| formula | space group | system | functional | remark | calculated band gap [eV] |
|---|---|---|---|---|---|
| O3 Si1 V1 | C2/c | (001) face, t_film = 7.4 Å | PBEsol | not the ground state | 0.00 |